Calculated properties

Within MS1, Rh3PdCr12 (Fm-3, no. 202) is found to have a DOS within ~0.4 eV of E_F of 1.304 states/eV per atom and an alloy formation enthalpy from the Pm-3n parent compounds Cr3Rh and Cr3Pd of 0.532 meV atom⁻¹.

Within DFT (PBEsol), a Pd_Mg⁰ center in Zn3Pd4Mg (P4/mmm, no. 123) (32 atoms per supercell) is found to have a DOS within ~0.4 eV of E_F of 0.241 states/eV per atom.

Within HSE06 hybrid DFT, a Pb_Al center (next to 1 Au and 3 Ge) in Al4AuCaGe2 (R-3m, no. 166) (substitution level 1/16) is found to have a DOS within ~0.4 eV of E_F of 0.145 states/eV per atom.

Within DFT (PBEsol), a C_i⁰ center in Y6CSe5 (C2/m, no. 12) (36 atoms per supercell) is found to have a DOS within ~0.4 eV of E_F of 0.366 states/eV per atom.

A Ti_Ta center in CoTa2 (I4/mcm, no. 140) (substitution level 1/16) was studied in DFT (PBEsol), where its DOS within ~0.4 eV of E_F equals 0.941 states/eV per atom.

Ir3Ru (P63/mmc, no. 194) was studied in r²SCAN+rVV10, where its DOS within ~0.4 eV of E_F equals 1.053 states/eV per atom.

A Re_Mo center in AgMoZr6 (C2/m, no. 12) (substitution level 1/4) was studied in r2SCAN meta-GGA, where its DOS within ~0.4 eV of E_F equals 0.997 states/eV per atom.

Within r²SCAN+D3(BJ)+SOC, an Al_Cu⁰ center (site 2 of 3) in Al2Cu2NbTa (Amm2, no. 38) (36 atoms per supercell) is found to have a DOS within ~0.4 eV of E_F of 0.526 states/eV per atom.

Within MVS, Mn substituting for Nb (6-fold site) in Nb3Si2 (P4/mbm) (1 in 18) is found to have a DOS within ~0.4 eV of E_F of 0.487 states/eV per atom, a spin polarization P close to the Fermi level of 0.07 %, a total spin moment m_s of the cell of 4.428 μB and a largest local magnetic moment (spin contribution) of 3.591 μB.

A Be_Pt center (site 2 of 2) in Ni3Ti-type Pt3Ti (substitution level 1/24) was studied in HSE06 hybrid DFT, where its DOS within ~0.4 eV of E_F equals 0.311 states/eV per atom.

IrNiRhAl4 (Amm2) was studied in HSE12s, where its DOS within ~0.4 eV of E_F equals 0.278 states/eV per atom.

Ge3Sb2SeTe5 (Cm, no. 8) was studied in r²SCAN-L (remark: doubtful), where its DOS within ~0.4 eV of E_F equals 0.262 states/eV per atom.

Within HSE06 hybrid DFT, Ir substituting for Co in Sc3CoAl5 (Amm2) (1 in 4) is found to have a DOS within ~0.4 eV of E_F of 0.358 states/eV per atom.

Within r2SCAN meta-GGA, an Y_La center (17-fold site) in Zn9Ru2La3 (C2/m, no. 12) (substitution level 1/6) is found to have a DOS within ~0.4 eV of E_F of 0.598 states/eV per atom.

Within HSE06 hybrid DFT, a Fe_In center (11-fold site) in In3Ni2 (P-3m1, no. 164) (substitution level 1/18) is found to have a DOS within ~0.4 eV of E_F of 0.291 states/eV per atom, a spin polarization P close to the Fermi level of -5.36 % and a largest local magnetic moment (spin contribution) of 3.572 μB.

Within vdW-DF-cx, a Hf_Ti center (next to 3 C) in Al2Ti5C2N (R-3m, no. 166) (substitution level 1/20) is found to have a DOS within ~0.4 eV of E_F of 0.389 states/eV per atom.

N substituting for H in CeIrAlH2 (P63/mmc) (1 in 12) was studied in r2SCAN meta-GGA, where its DOS within ~0.4 eV of E_F equals 0.823 states/eV per atom, its spin polarization P close to the Fermi level equals 52.94 % and its largest local magnetic moment (spin contribution) equals 0.809 μB.

A v_Pd⁰ center (8-fold site) in Pd7MgTe2 (I4/mmm, no. 139) (30 atoms per supercell) was studied in TM, where its DOS within ~0.4 eV of E_F equals 0.497 states/eV per atom.

N substituting for C (site 2 of 4) in Nb2W5C7 (P-6m2) (3.57% N) was studied in HSE06 hybrid DFT, where its DOS within ~0.4 eV of E_F equals 0.241 states/eV per atom.

Within HSE06 hybrid DFT, Sn3La4 (I-43d, no. 220) is found to have a DOS within ~0.4 eV of E_F of 0.395 states/eV per atom, a polycrystalline shear modulus in the Voigt-Reuss-Hill approximation of 30.00 GPa, a Young's modulus (Voigt–Reuss–Hill average) of 74.78 GPa, a C11 of 102.8 GPa, a C12 of 22.20 GPa and a C44 of 24.58 GPa.

Within HISS, a Pt_Ru center (site 4 of 4) in Ru4NbTa3 (P4/mmm, no. 123) (12.5% Pt-doped) is found to have a DOS within ~0.4 eV of E_F of 0.521 states/eV per atom.

Within DFT-LDA, a Pb_Ge center (site 2 of 2) in La5Ge2Sb (Fmmm, no. 69) (substitution level 1/8) is found to have a DOS within ~0.4 eV of E_F of 1.133 states/eV per atom.

Within HISS, Sn substituting for Ge (4-fold site) in Ca2PtGe2 (C2/m) (1 in 12) is found to have a DOS within ~0.4 eV of E_F of 0.304 states/eV per atom.

Ru2BaO6 (Pbam, no. 55) was studied in DFT (PBEsol), where its DOS within ~0.4 eV of E_F equals 0.659 states/eV per atom, its polycrystalline shear modulus in the Voigt-Reuss-Hill approximation equals 68.73 GPa, its Young's modulus (Voigt–Reuss–Hill average) equals 178.0 GPa, its ν_VRH equals 0.295, its polycrystalline longitudinal sound velocity equals 6.096 km s⁻¹ and its isotropic aggregate V_S equals 3.287 km s⁻¹.

Within DFT (PBEsol), a La_i⁰ center in IrLaSr (P3m1, no. 156) (27 atoms per supercell) is found to have a DOS within ~0.4 eV of E_F of 0.650 states/eV per atom.

A Sr_i⁰ center in La4SrTe5 (I4/mmm, no. 139) (30 atoms per supercell) was studied in DFT (PBEsol), where its DOS within ~0.4 eV of E_F equals 0.642 states/eV per atom.

Within DFT (PBEsol), a Hg_Al center in AlNi3Ca2Si4 (P-4m2, no. 115) (substitution level 1/4) is found to have a DOS within ~0.4 eV of E_F of 0.406 states/eV per atom.

A S_N center in Zr4N (Pm-3m, no. 221) (substitution level 1/8) was studied in DFT (PBEsol), where its DOS within ~0.4 eV of E_F equals 0.826 states/eV per atom.

Within rMS-RPBEl, Al3GaInO8 (Cm, no. 8) is found to have a DOS within ~0.4 eV of E_F of 0.416 states/eV per atom.

An Ag_Au center (next to 12 Au) in Au7Pd (Fm-3m, no. 225) (3.57% Ag-doped) was studied in r²SCAN+rVV10+SOC (remark: doubtful: the k-mesh, or the interpolation on it, may be too coarse), where its DOS within ~0.4 eV of E_F equals 0.275 states/eV per atom.

A Rh_Ta⁰ center in Cu2RhTa (I-4m2, no. 119) (36 atoms per supercell) was studied in DFT (PBEsol), where its DOS within ~0.4 eV of E_F equals 0.537 states/eV per atom.

Within r²SCAN+SOC, a neutral Au vacancy (site 1 of 2) in Au2Cu4Sn5Bi (P3m1) (36-atom cell) is found to have a DOS within ~0.4 eV of E_F of 0.350 states/eV per atom.